ordered GaSe0.75S0.25, sheet | PBE (remark: doubtful) | CBM depth below vacuum 4.06 eV
ordered Sb2Se1.5Te1.5, sheet, -1.5% in-plane biaxial strain | LDA | CBM depth below vacuum 4.68 eV
ordered SiAs0.5P0.5, sheet, +1% in-plane biaxial strain | HSE06 (remark: doubtful) | CBM depth below vacuum 3.73 eV
WTe2, sheet | PBE | CBM depth below vacuum 3.62 eV
Cd2SnBr6, sheet | PBE | CBM depth below vacuum 3.85 eV
W2SeS3, sheet | r2SCAN+rVV10 (remark: doubtful) | CBM depth below vacuum 3.50 eV
Ga2SeS, sheet | HSE06@PBE (remark: doubtful) | CBM depth below vacuum 3.52 eV
ordered In0.5Ga0.5Se, sheet, +2.25% in-plane biaxial strain | LDA (remark: doubtful) | CBM depth below vacuum 4.87 eV
Bi3SbTe6, sheet, +0.5% in-plane biaxial strain | LDA | CBM depth below vacuum 4.47 eV
In6Se5S, sheet | LDA | CBM depth below vacuum 4.39 eV
As2Se3 (arsenic(III) selenide), sheet | revPBE+D3 | CBM depth below vacuum 4.43 eV
Ga4TeSeS2, sheet | PBEsol+D3(BJ) (remark: doubtful) | CBM depth below vacuum 3.98 eV
BaSb2Te4, sheet, in the unit cell of PbSb2Te4 | HSE06 | CBM depth below vacuum 4.12 eV
ordered InSe0.5S0.5, sheet | PBE0@PBE (remark: doubtful) | CBM depth below vacuum 4.23 eV
GaS (gallium monosulfide), sheet, uniaxial ΔL/L0 = +1.5% along the in-plane direction orthogonal to a shortest lattice vector | PBEsol | CBM depth below vacuum 3.83 eV
ordered ZrSe1.5S0.5, sheet, +3% in-plane biaxial strain | LDA | CBM depth below vacuum 5.38 eV
ordered In0.5Ga0.5Te, sheet | r2SCAN (remark: doubtful) | CBM depth below vacuum 3.96 eV
BiSb3S6, sheet | HSE06@PBE (remark: doubtful) | CBM depth below vacuum 4.90 eV
HgZnCl4, sheet, +3% uniaxial strain in its plane, at right angles to a shortest lattice vector, other dimensions held | PBE | CBM depth below vacuum 5.09 eV
ordered W0.5Mo0.5O3, sheet, +1.5% in-plane biaxial strain | HSE06 (remark: doubtful) | CBM depth below vacuum 7.90 eV
W2MoS5Se, sheet | PBE (remark: doubtful) | CBM depth below vacuum 4.10 eV
ordered Cd0.5Zn0.5Cl2, sheet | PBE | CBM depth below vacuum 3.85 eV
MoS2 (molybdenum(IV) sulfide), sheet, +2.4% in-plane biaxial strain | LDA | CBM depth below vacuum 4.57 eV
ZrSe2 (zirconium(IV) selenide), sheet | PBE | CBM depth below vacuum 5.12 eV
Bi2S3 (bismuth trisulfide), sheet | TPSS | CBM depth below vacuum 4.27 eV
Sc2Se2Te, sheet | HSE06 (remark: doubtful) | CBM depth below vacuum 4.55 eV
HfSSe, sheet, uniaxial Δa/a0 = -1.6%, with a the shortest lattice vector | PBE | CBM depth below vacuum 5.02 eV
InSbTe3, sheet, +0.75% biaxial strain in its plane | PBEsol (remark: doubtful) | CBM depth below vacuum 4.61 eV
MoTe2 (molybdenum(IV) telluride), sheet | PW91 | CBM depth below vacuum 3.87 eV
InGaSSe, sheet, -1% biaxial strain in its plane | r2SCAN (remark: doubtful) | CBM depth below vacuum 4.17 eV
GeTe, sheet | rev-vdW-DF2 | CBM depth below vacuum 3.56 eV
In4Te2SeS, sheet | HSE06@PBE (remark: doubtful) | CBM depth below vacuum 4.09 eV